Task: estimate the r²SCAN result for Mg2Pd2Bi (No. 127).
Answer: average Mg Bader charge 1.58 e, average Pd Bader charge -1.44 e and average Bi Bader charge -0.29 e

Task: estimate the r²SCAN result for HfTiAgAu (No. 99).
Answer: average Hf Bader charge 0.92 e, average Ti Bader charge 0.90 e, average Ag Bader charge -0.64 e and average Au Bader charge -1.18 e

Task: estimate the r²SCAN result for Ir5Pd (No. 65).
Answer: average Ir Bader charge -0.01 e and average Pd Bader charge 0.06 e

Task: estimate the r2SCAN+rVV10 result for C12H12N2O6 (No. 2).
Answer: average C Bader charge 0.58 e, average H Bader charge 0.27 e, average O Bader charge -1.24 e and average N Bader charge -1.37 e